DFT results

[transition-state theory on rev-vdW-DF2//r²SCAN+rVV10] clean (111) facet of Pt, reaction Ru(acac)2(CO)2 → Ru(acac)(CO)2* + acac* (Ru(acac)2(CO)2 = bis(acetylacetonato)dicarbonylruthenium), supercell area 1.67 nm², p_gas = 10 Pa (remark: this method missed its lab check on sticking probabilities; a higher saddle may lie on the way; its electronic state is in doubt; the adsorbed molecule has a nearly broken bond; the saddle may be that of another motion; with estimated vibrations): log10 of the forward rate constant from the adsorbed state (s⁻¹) at 250 °C = 5.2
[transition-state theory on rev-vdW-DF2//r²SCAN+rVV10] β-Si3N4(0001) with 6.0 OH and 6.0 NH per nm², reaction N-H* + Ru(C6H6)(chd) → N-Ru(C6H6)(chd·H)* (Ru(C6H6)(chd) = (benzene)(1,3-cyclohexadiene)ruthenium), 1.50 nm² cell, gas at 10 Pa (remark: this method missed its lab check on sticking probabilities; a higher saddle may lie on the way; a lower path may exist; a spin crossing wasn't calculated; other bonds change too; the saddle may be that of another motion; the slab has a lower form; with estimated vibrations): log10 of the forward rate constant from the adsorbed state (s⁻¹) at 250 °C = -20.3
[transition-state theory on optB88-vdW//r²SCAN+rVV10] model Ru native oxide: disordered RuO₂ overlayer on Ru(0001), 3.8 OH per nm², reaction O-H* + Ru(EtCp)2 → O-Ru(EtCp)* + EtCpH (Ru(EtCp)2 = bis(ethylcyclopentadienyl)ruthenium) at a full inhibitor layer of butylphosphonic acid (bound by BuPO3H2 + OH* → PC4H10O3* + H2O; 3.8 per nm²), less one molecule per cell,, supercell area 1.57 nm², p_gas = 10 Pa (remark: not checked against measurements; from a constrained structure, not a true saddle; its electronic state is in doubt; one patch of a glass that a learned potential made; the reference layer relaxed to a lower form; with estimated vibrations): log10 of the forward rate constant from the adsorbed state (s⁻¹) at 250 °C = -38.0
[transition-state theory on optB88-vdW//r²SCAN+rVV10] amorphous SiO₂ film surface with an areal OH density of 4.1/nm², reaction [C2H3O2]* + RuCpEt(CO)2 → [C2H3O2]Ru(C5H5)Et(CO)* + CO (RuCpEt(CO)2 = dicarbonyl(cyclopentadienyl)(ethyl)ruthenium) at a full inhibitor layer of acetic acid (bound by AcOH + OH* → C2H3O2* + H2O; 3.4 per nm²), supercell area 1.45 nm², p_gas = 10 Pa (remark: not checked against measurements; an unconfirmed saddle; one patch of a glass that a learned potential made; the slab has a lower form; with estimated vibrations): log10 of the forward rate constant from the adsorbed state (s⁻¹) at 250 °C = -9.7
[transition-state theory on optB88-vdW//r²SCAN+rVV10] clean (110) facet of Mo, reaction AlCl3 → AlCl2* + Cl* at a full inhibitor layer of butanethiol (bound by BuSH → C4H9S* + ½ H2; 5.9 per nm²), supercell area 1.54 nm², p_gas = 10 Pa (remark: not checked against measurements; from a constrained structure, not a true saddle; the inhibitors move aside, over an unknown barrier; the top may be a constrained point on the way into the layer; with estimated vibrations): log10 of the forward rate constant from the adsorbed state (s⁻¹) at 250 °C = -14.9
[transition-state theory on HSE06-D3(BJ)//r²SCAN+rVV10] amorphous HfO₂ film surface with an areal OH density of 6.7/nm², reaction O-H* + HfCpCl3 → O-HfCl3* + CpH (HfCpCl3 = trichloro(cyclopentadienyl)hafnium) at a full inhibitor layer of (dimethylamino)trimethylsilane (bound by SiMe3(NMe2) + H* → SiC3H9* + C2H7N; 2.5 per nm²), supercell area 1.19 nm², p_gas = 10 Pa (remark: not checked against measurements; one patch of a glass that a learned potential made; with estimated vibrations): log10 of the forward rate constant from the adsorbed state (s⁻¹) at 250 °C = -5.5
[transition-state theory on optB88-vdW//r²SCAN+rVV10] clean (111) facet of Cu, reaction Ru(EtCp)(NC4H4) → Ru(EtCp)* + NC4H4* (Ru(EtCp)(NC4H4) = (ethylcyclopentadienyl)(pyrrolyl)ruthenium) at a full inhibitor layer of aniline (bound by aniline → C6H6N* + ½ H2; 5.4 per nm²), less one molecule per cell,, supercell area 1.48 nm², p_gas = 10 Pa (remark: not checked against measurements; a higher saddle may lie on the way; a surface atom is drawn up, over an unknown barrier; from a constrained structure, not a true saddle; with estimated vibrations): log10 of the forward rate constant from the adsorbed state (s⁻¹) at 250 °C = -12.6
[transition-state theory on rev-vdW-DF2//r²SCAN+rVV10] clean (0001) facet of Ru, reaction Ru(tmm)(CO)3 → C7H5O3Ru* + H* (by C-H scission; Ru(tmm)(CO)3 = tricarbonyl(trimethylenemethane)ruthenium) at a full inhibitor layer of butylsilane (bound by SiH3(nBu) → SiC4H10* + H2; 6.3 per nm²), supercell area 1.57 nm², p_gas = 10 Pa (remark: not checked against measurements; a surface atom is drawn up, over an unknown barrier; from a constrained structure, not a true saddle; the reference layer relaxed to a lower form; with estimated vibrations): log10 of the forward rate constant from the adsorbed state (s⁻¹) at 250 °C = -68.0